DFT results

Task: estimate the rev-vdW-DF2 result for TaF* + * → Ta* + F* on Si-terminated TaSi₂(101̄2), with * a surface site.
Answer: Ta-F separation at the saddle point for the dissociating bond 2.84 Å, imaginary frequency of the transition state (magnitude, rigid slab) 51 cm^-1, Q_ads^TS (Bader, net) -0.21 e and ΔE_ZPE‡ for the forward reaction -0.01 eV

Q: What does rev-vdW-DF2 give for F loss from TaNF₂* to give TaNF* and F* on the N-terminated (101̄1) facet of epsilon-TaN?
A: The Ta-F separation at the saddle point for the dissociating bond is 3.03 Å, the imaginary frequency of the transition state (magnitude, rigid slab) is 74 cm^-1, the Q_ads^TS (Bader, net) is -0.58 e and the ΔE_ZPE‡ for the forward reaction is -0.02 eV.